Q: What does r2SCAN on r2SCAN+rVV10 geometries give for 2H-phase MoS2 (P63/mmc) with 4.17% Nb-for-Mo substitution (dopant concentration 7.7×10²⁰ cm⁻³) (non-SOC calculation, bulk layered phase, ordered array of charge-neutral dopants, undoped lattice constants from r2SCAN+rVV10) (remark: the same calculation in HSE06 missed its lab check)?
A: The optical m* for p-type carriers is 0.884 m_e and the unscreened plasma energy ħω_p is 1.09 eV.

Q: What does r2SCAN on r2SCAN+rVV10 geometries give for 2H-MoSe2 (P63/mmc) with Nb on 4.17% of the Mo sites (6.7×10²⁰ cm⁻³) (bulk layered crystal, periodic array of neutral dopants, at the undoped r2SCAN+rVV10 lattice, no spin-orbit coupling) (remark: the same calculation in HSE06 missed its lab check; the sampled k-points may miss some valleys)?
A: The optical m* for p-type carriers is 1.05 m_e and the unscreened plasma energy ħω_p is 0.938 eV.